{"compound": "Sn3Ge5Si6", "space_group": "P1", "system": "Pb substituting for Sn (next to 1 Ge, 1 Si and 2 Sn), 1 in 6", "method": "GGA-PBEsol", "density of states within about 0.4 eV of the Fermi level [states/eV per atom]": 0.158}
{"compound": "Hg7ZnTe8", "space_group": "Amm2", "system": "Al substituting for Hg (site 2 of 4), 1 in 14", "method": "BEEF-vdW", "remark": "doubtful: it includes the strain energy of another functional's geometry", "substitution energy [eV]": -0.55}
{"compound": "IrCo5Al6 (0 1 0)", "space_group": "#65", "system": "12.1 Å film", "method": "HSE", "remark": "doubtful: it includes the strain energy of another functional's geometry", "surface energy [J/m2]": 2.51}
{"compound": "SrScIn", "space_group": "P4/nmm", "method": "LDA", "density of states within about 0.2 eV of the Fermi level [states/eV per atom]": 0.630}
{"compound": "pseudobrookite-type Sc2TiO5 (0 1 0)", "system": "10.2 Å film", "method": "HSE12s", "calculated smallest direct gap [eV]": 5.279}
{"compound": "Li2TeF6 (10-11)", "space_group": "#162", "system": "9.6 Å film", "method": "r²SCAN", "surface energy [J/m2]": 0.24}
{"compound": "MgPb4S2Se3 (11-20)", "space_group": "#160", "system": "8.3 Å film", "method": "LDA", "remark": "doubtful: it includes the strain energy of another functional's geometry", "surface energy [J/m2]": 0.47}
{"compound": "PtSeTe (11-20)", "space_group": "#156", "system": "7.9 Å film", "method": "r²SCAN+SOC", "remark": "doubtful: it includes the strain energy of another functional's geometry", "surface energy [J/m2]": 0.92}